DFT results

Q: What does SevenNet-0 (machine-learned potential) give for tetragonal CuGa2PSe2 in I-4m2, No. 119?
A: The modulus of rigidity (Hill average) is 22.99 GPa, the Young's modulus (Voigt–Reuss–Hill average) is 61.86 GPa, the elastic stiffness coefficient c11 is 100.2 GPa, the elastic stiffness coefficient c12 is 39.53 GPa, the elastic stiffness coefficient c13 is 56.91 GPa and the elastic stiffness coefficient c33 is 95.04 GPa.

Q: What does SevenNet-0 (machine-learned potential) give for hexagonal RbTlSc2Se4 in P-6m2, No. 187 (at the lattice parameters of RbTlSc2S4)?
A: The modulus of rigidity (Hill average) is 24.49 GPa, the Young's modulus (Voigt–Reuss–Hill average) is 66.01 GPa, the elastic stiffness coefficient c11 is 89.85 GPa, the elastic stiffness coefficient c12 is 52.91 GPa, the elastic stiffness coefficient c13 is 63.12 GPa and the elastic stiffness coefficient c33 is 127.3 GPa.

Q: What does MACE-MPA-0 (machine-learned potential) give for tetragonal SrLi4Ge3 in P4/mmm, No. 123?
A: The modulus of rigidity (Hill average) is 15.52 GPa, the Young's modulus (Voigt–Reuss–Hill average) is 38.36 GPa, the elastic stiffness coefficient c11 is 46.14 GPa, the elastic stiffness coefficient c12 is 19.03 GPa, the elastic stiffness coefficient c13 is 14.62 GPa and the elastic stiffness coefficient c33 is 33.22 GPa.

Q: What does PET-MAD-S 1.6 (machine-learned potential) give for monoclinic Ag2HgZrS2Te2 in C2, No. 5?
A: The modulus of rigidity (Hill average) is 9.44 GPa, the Young's modulus (Voigt–Reuss–Hill average) is 26.42 GPa, the ν_H is 0.400, the aggregate compressional wave velocity V_P is 3.087 km/s, the transverse elastic wave velocity in the polycrystal is 1.261 km/s and the Debye temperature derived from elastic moduli is 138.5 K.

Task: estimate the MACE-MPA-0 (machine-learned potential) result for monoclinic MgCd3Zn2O6 in Cm, No. 8.
Answer: modulus of rigidity (Hill average) 27.65 GPa, Young's modulus (Voigt–Reuss–Hill average) 76.03 GPa, ν_H 0.375, aggregate compressional wave velocity V_P 4.951 km/s, transverse elastic wave velocity in the polycrystal 2.217 km/s and Debye temperature derived from elastic moduli 305.6 K

Q: What does MACE-MPA-0 (machine-learned potential) give for tetragonal YHfGe in P4/nmm, No. 129 (at the lattice parameters of YTiGe)?
A: The modulus of rigidity (Hill average) is 54.92 GPa, the Young's modulus (Voigt–Reuss–Hill average) is 143.3 GPa, the elastic stiffness coefficient c11 is 172.5 GPa, the elastic stiffness coefficient c12 is 111.2 GPa, the elastic stiffness coefficient c13 is 75.98 GPa and the elastic stiffness coefficient c33 is 227.7 GPa.

Task: estimate the SevenNet-0 (machine-learned potential) result for rhombohedral Hg4ZnS4Se in R3m, No. 160.
Answer: modulus of rigidity (Hill average) 12.41 GPa, Young's modulus (Voigt–Reuss–Hill average) 34.27 GPa, elastic stiffness coefficient c11 67.12 GPa, elastic stiffness coefficient c12 39.39 GPa, elastic stiffness coefficient c13 34.16 GPa and elastic stiffness coefficient c33 81.42 GPa

Q: What does PET-OMat-S (machine-learned potential) give for rhombohedral Ba3Mo2O9 in R-3m, No. 166?
A: The modulus of rigidity (Hill average) is 46.97 GPa, the Young's modulus (Voigt–Reuss–Hill average) is 119.2 GPa, the elastic stiffness coefficient c11 is 182.8 GPa, the elastic stiffness coefficient c12 is 59.57 GPa, the elastic stiffness coefficient c13 is 44.50 GPa and the elastic stiffness coefficient c33 is 128.5 GPa.